Q: What does PBEsol give for CuCo$_2$ [P-3m1, #164]?
A: The volume is 10.7 Å^3/atom.

Task: estimate the vdW-DF3-opt2 result for Sn$_3$SeTe$_2$ [P-3m1, #164].
Answer: volume 30.4 Å^3/atom

Q: What does PBEsol give for NbTi$_3$C$_2$N$_2$ [R-3m, #166] (3 GPa)?
A: The volume is 9.8 Å^3/atom.

Q: What does r2SCAN+rVV10 give for ordered W$_{0.5}$Mo$_{0.5}$Te$_2$ [Cmm2, #35]?
A: The volume is 26.4 Å^3/atom.

Q: What does SevenNet-l3i5 (machine-learned potential) give for PdSiTe [Pca21] (+3% biaxial strain in the (100) plane)?
A: The volume is 20.7 Å^3/atom.

Task: estimate the PBEsol result for beta′-Cu$_4$Ti (under biaxial strain of +4.5% in the (001) plane).
Answer: volume 12.4 Å^3/atom

Q: What does HSE06 give for B8 BaO (4 GPa)?
A: The volume is 19.4 Å^3/atom.

Q: What does EAM (force field) give for Pt$_6$TaMg [P4/mmm, #123]?
A: The volume is 15.8 Å^3/atom.